ordered Ba0.5Ca0.5Zr0.5Ti0.5O3 (space group F-43m, cubic) / SevenNet-0 (machine-learned potential) (remark: doubtful: the cell and its end members may not have kept one structure) / mixing enthalpy with respect to Fm-3m Ba2ZrTiO6 and Fm-3m Ca2ZrTiO6 10.69 meV atom⁻¹